wurtzite GaN (space group P63mc), Ca on Ga's site next to Cd on Ga's site, charge +1, spin 3/2, about C1 symmetry, nucleus: Ga with 4 N at 1.92 to 1.96 Å, 1.96 Å from the atom with the most spin, the higher in isotropic coupling's size of 2 such
functional: HSE
remark: a state with opposed spins is lower; the ground state is unsure; the isotropic part lacks core polarization
⁶⁹Ga isotropic hyperfine coupling: -34.2 MHz
axial hyperfine coupling constant b of ⁶⁹Ga (with A∥ = a + 2b): 0.58 MHz

β-Ga2O3, Mg-Hf pair (MgGa–HfGa), charge +1, spin 1/2, on the Ga site with 6 O at a mean 2.00 Å and the Ga site with 6 O at a mean 2.00 Å, about C1 symmetry, nucleus: Ga with 6 O at 1.93 to 2.09 Å, 2.09 Å from the atom with the most spin
functional: r²SCAN on HSE06 geometries
remark: the isotropic part lacks core polarization; in a test radical the isotropic part was over 25% off the all-electron value
⁶⁹Ga isotropic hyperfine coupling: -42.5 MHz
axial hyperfine coupling constant b of ⁶⁹Ga (with A∥ = a + 2b): -0.60 MHz

zinc-blende GaAs (space group F-43m, cubic), Hf on the Ga site (HfGa), charge 0, spin 1/2, about D2 symmetry, nucleus: Ga with 4 As at 2.44 to 2.46 Å, 4.06 Å from the atom with the most spin, mean of 4 alike
functional: HSE
remark: the isotropic part lacks core polarization
⁶⁹Ga isotropic hyperfine coupling: 15.4 MHz
axial hyperfine coupling constant b of ⁶⁹Ga (with A∥ = a + 2b): 0.32 MHz